α-quartz SiO2, sulfur–phosphorus complex (S_O–P_Si), charge 0, spin 1/2, about C1 symmetry, nucleus: Si with 4 O at 1.61 to 1.63 Å, 3.09 Å from the atom with the most spin by DFT-HSE06 (remark: this charge is never the stable one) => net spin on the atom (in its Voronoi cell) 0.004 electrons, net s spin on the atom (in its PAW sphere) 0.002 electrons, net p spin on the atom (in its PAW sphere) 0.002 electrons